Computed values

* HfZr2TiO8 (space group P-42m, No. 111): DFT (PBEsol) lowest optical phonon at the zone centre (negative if imaginary) 118.5 cm⁻¹, mean electronic relative permittivity 5.751, long-wavelength refractive index (mean over directions) 2.398, birefringence (extraordinary less ordinary index) -0.006
* TaSi3Ge4 (space group Pm): PET-OMat-S (machine-learned potential) lowest optical phonon at the zone centre (negative if imaginary) 30.83 cm⁻¹
* SrO (space group P42/mnm): r2SCAN meta-GGA lowest optical phonon at the zone centre (negative if imaginary) 46.33 cm⁻¹
* RePt3 (space group I4/mmm, No. 139): MACE-MPA-0 (machine-learned potential) lowest optical phonon at the zone centre (negative if imaginary) 96.33 cm⁻¹
* scandium sesquiselenide (Sc2Se3) (space group Pnma, No. 62), (001) plane strained biaxially by +1.5%: HSE06 hybrid DFT lowest optical phonon at the zone centre (negative if imaginary) 57.04 cm⁻¹
* Rb2LiAlF6 (space group P-3m1, No. 164): AM05 lowest optical phonon at the zone centre (negative if imaginary) 53.24 cm⁻¹
* Cd2Sn2SSe2Te (space group Pmm2): DFT-LDA lowest optical phonon at the zone centre (negative if imaginary) -37.67 cm⁻¹
* potassium lanthanum sulfide (KLaS2) (space group R-3m, No. 166): DFT (PBEsol) lowest optical phonon at the zone centre (negative if imaginary) 94.69 cm⁻¹, mean electronic relative permittivity 4.860, long-wavelength refractive index (mean over directions) 2.205, birefringence (extraordinary less ordinary index) -0.311
* AgPbF6 (space group P-1, No. 2), lattice fixed to that of AgSnF6: r2SCAN meta-GGA lowest optical phonon at the zone centre (negative if imaginary) 82.47 cm⁻¹
* TiTa2C2 (space group Immm, No. 71): HSE06 hybrid DFT lowest optical phonon at the zone centre (negative if imaginary) 164.5 cm⁻¹
* MgInBr2Cl (space group P4/mmm, No. 123): DFT (PBEsol) lowest optical phonon at the zone centre (negative if imaginary) -28.56 cm⁻¹, mean electronic relative permittivity 4.596, long-wavelength refractive index (mean over directions) 2.144
* Ca2HgNAs (space group P4/mmm, No. 123): DFT (PBEsol) lowest optical phonon at the zone centre (negative if imaginary) 17.80 cm⁻¹
* K3TaSeTe3 (space group R3m, No. 160), ε = +2.4% along [1-100], all other strain components zero: HSE06 hybrid DFT lowest optical phonon at the zone centre (negative if imaginary) 38.71 cm⁻¹
* Li2Hg2PSb (space group R3m, No. 160), -0.5% [1-100] uniaxial strain: r2SCAN meta-GGA lowest optical phonon at the zone centre (negative if imaginary) 27.33 cm⁻¹
* MoNiCu (space group P-6m2, No. 187): EAM (force field) lowest optical phonon at the zone centre (negative if imaginary) -42.11 cm⁻¹
* 10H-ZnS (space group P63mc): r2SCAN meta-GGA lowest optical phonon at the zone centre (negative if imaginary) 27.91 cm⁻¹, mean electronic relative permittivity 5.422, long-wavelength refractive index (mean over directions) 2.329, birefringence (extraordinary less ordinary index) 0.004; vs lab value: ZnS (cubic, F-43m): electronic permittivity 5.13; ZnS (wurtzite, P63mc): size of the birefringence 0.02; ZnS (β, F-43m): refractive index 2.3 (300 K)